Computed values

[scalar-relativistic r2SCAN] neutral Ar atom interacting with a neutral Rh atom in vacuum, interaction energy as a fraction of the bare internuclear repulsion, lowest state identified (remark: not checked against measurements): screening function χ at an internuclear separation of 0.6 Å = 0.0432, screening function χ at an internuclear separation of 0.7 Å = 0.0304, screening function χ at an internuclear separation of 0.8 Å = 0.0207, screening function χ at an internuclear separation of 0.9 Å = 0.0140, screening function χ at an internuclear separation of 1 Å = 0.00960, screening function χ at an internuclear separation of 1.1 Å = 0.00675
[scalar-relativistic r2SCAN] an isolated pair of neutral Ni and Ba atoms, lowest electronic state found, the interaction energy over the bare nuclei's repulsion (remark: not checked against measurements): screening function χ at an internuclear separation of 0.3 Å = 0.125, screening function χ at an internuclear separation of 0.35 Å = 0.0977, screening function χ at an internuclear separation of 0.4 Å = 0.0783, screening function χ at an internuclear separation of 0.45 Å = 0.0621, screening function χ at an internuclear separation of 0.5 Å = 0.0492, screening function χ at an internuclear separation of 0.6 Å = 0.0322
[scalar-relativistic r2SCAN] neutral Cl atom interacting with a neutral Sr atom in vacuum, interaction energy as a fraction of the bare internuclear repulsion, lowest state identified (remark: not checked against measurements): screening function χ at an internuclear separation of 0.5 Å = 0.0665, screening function χ at an internuclear separation of 0.6 Å = 0.0456, screening function χ at an internuclear separation of 0.7 Å = 0.0333, screening function χ at an internuclear separation of 0.8 Å = 0.0251, screening function χ at an internuclear separation of 0.9 Å = 0.0188, screening function χ at an internuclear separation of 1 Å = 0.0139
[scalar-relativistic r2SCAN] an isolated pair of neutral Y and Mo atoms, lowest electronic state found, the interaction energy over the bare nuclei's repulsion (remark: not checked against measurements): screening function χ at an internuclear separation of 1.3 Å = 0.00254, screening function χ at an internuclear separation of 1.4 Å = 0.00165, screening function χ at an internuclear separation of 1.5 Å = 0.00103, screening function χ at an internuclear separation of 1.6 Å = 0.000603, screening function χ at an internuclear separation of 1.8 Å = 0.000140, screening function χ at an internuclear separation of 2 Å = -6.4e-05
[scalar-relativistic r2SCAN] an isolated pair of neutral Br and Hg atoms, lowest electronic state found, the interaction energy over the bare nuclei's repulsion (remark: not checked against measurements): screening function χ at an internuclear separation of 0.35 Å = 0.0832, screening function χ at an internuclear separation of 0.4 Å = 0.0656, screening function χ at an internuclear separation of 0.45 Å = 0.0521, screening function χ at an internuclear separation of 0.5 Å = 0.0412, screening function χ at an internuclear separation of 0.6 Å = 0.0264, screening function χ at an internuclear separation of 0.7 Å = 0.0178
[scalar-relativistic r2SCAN] neutral He atom interacting with a neutral Cu atom in vacuum, interaction energy as a fraction of the bare internuclear repulsion, lowest state identified (remark: not checked against measurements): screening function χ at an internuclear separation of 0.6 Å = 0.0504, screening function χ at an internuclear separation of 0.7 Å = 0.0346, screening function χ at an internuclear separation of 0.8 Å = 0.0234, screening function χ at an internuclear separation of 0.9 Å = 0.0154, screening function χ at an internuclear separation of 1 Å = 0.0101, screening function χ at an internuclear separation of 1.1 Å = 0.00656
[scalar-relativistic r2SCAN] neutral Al atom interacting with a neutral Tc atom in vacuum, interaction energy as a fraction of the bare internuclear repulsion, lowest state identified (remark: not checked against measurements): screening function χ at an internuclear separation of 0.2 Å = 0.255, screening function χ at an internuclear separation of 0.25 Å = 0.195, screening function χ at an internuclear separation of 0.3 Å = 0.153, screening function χ at an internuclear separation of 0.35 Å = 0.123, screening function χ at an internuclear separation of 0.4 Å = 0.102, screening function χ at an internuclear separation of 0.45 Å = 0.0829
[scalar-relativistic r2SCAN] an isolated pair of neutral Mn and I atoms, lowest electronic state found, the interaction energy over the bare nuclei's repulsion (remark: not checked against measurements): screening function χ at an internuclear separation of 1.3 Å = 0.00323, screening function χ at an internuclear separation of 1.4 Å = 0.00227, screening function χ at an internuclear separation of 1.5 Å = 0.00155, screening function χ at an internuclear separation of 1.6 Å = 0.00102, screening function χ at an internuclear separation of 1.8 Å = 0.000344, screening function χ at an internuclear separation of 2 Å = -1.46e-05